## BeO (P4$_2$/mnm), uniaxial [110] strain of -2%
DFT-r2SCAN results
remark: without LO-TO splitting
top optical phonon: 1001 cm⁻¹
experiment: unstrained BeO (bromellite, P63mc): highest zone-centre phonon 1097 cm⁻¹ (Raman)

## CaZnBi (I4/mmm)
DFT-HSE06 results
remark: without LO-TO splitting
top optical phonon: 192 cm⁻¹